DFT results

| crystal | symmetry | system | theory | ionization potential (IP) [eV] | expt. |
|---|---|---|---|---|---|
| zinc-blende GaAs | F-43m | (110) surface, 16.3 Å film | optB88-vdW | 5.02 | ionisation energy 5.4 eV (single crystal, (110) face, cleaved surface, photoelectric yield spectra) |